Simulation summary

The (010) surface plane of Au₂AsP₂ (C2/m) was studied in r2SCAN, where its surface energy equals 0.8 J/m².
Within an optimally tuned hybrid (PBE-based, with a spin-orbit correction), Sr₂PbO₄ (strontium orthoplumbate) (Pbam) is found to have a calculated excess of the least direct gap over the band gap, by the optimally tuned hybrid of 0.19 eV.
The (111) surface of Heusler Ni2MnGe (Fm-3m) was studied in r2SCAN, where its surface energy equals 1.8 J/m².
Within r2SCAN, ZrRh6Zn (P4/mmm) is found to have a spin polarisation of the current, negative for the minority spin of 0.00 %, a lowest plasma frequency of any direction of 4.79 eV, a highest plasma frequency of any direction of 4.91 eV, a resistivity times mean free path of 9.4 10⁻¹⁶ Ω m², a resistivity times mean free path, along the best axis of 9.4 10⁻¹⁶ Ω m² and a resistivity times mean free path, along the worst axis of 9.6 10⁻¹⁶ Ω m².